DFT results

According to vdW-DF2, Ti(NMe2)4 adsorbed on bare Ir(111) (adsorbed without dissociation, 0.98/nm²) has a shortest Ti-Ir bond length between adsorbate and surface of 2.84 angstrom.